DFT results

| crystal | symmetry | system | method | DOS within ~0.4 eV of EF [states/eV per atom] |
|---|---|---|---|---|
| Ti6CSb | R-3 | - | r2SCAN+SOC | 0.721 |
| orthorhombic CaCu2O3 | Pmmn, #59 | H-on-O substitution (H_{O}) (4-fold site), 8.33% H | DFT-r2SCAN | 0.272 |
| Ta3WSe8 | Cm | - | r2SCAN+D3(BJ) | 0.422 |
| hexagonal PdAg3 | P63/mmc, #194 | Li-on-Ag substitution (Li_{Ag}), 1 in 18 | DFT-HSE06 | 0.225 |